{"formula": "amorphous InGaZnO4 of low density (5.24 g/cm³)", "case": "Ga atom (neighbours O at 1.82, 1.84 and 1.86 Å; H at 1.60 Å; nearest metal Ga at 3.09 Å; 1.6 Å from the defect) at an O vacancy holding one H (charge +1; as H on metal; the missing O was bonded to 2 In and 1 Ga; nearest metals Ga at 1.8 Å, In at 2.3 Å, In at 2.4 Å, Ga at 3.3 Å and In at 3.4 Å)", "xc": "LAK ΔSCF on r2SCAN geometries", "remark": "not checked against measurements; a learned potential made the glass; without the cell's charged background, about 0.2 eV higher per unit of positive charge", "ΔBE(Ga 2p) relative to the Ga mean in the defect-free film [eV]": 0.04}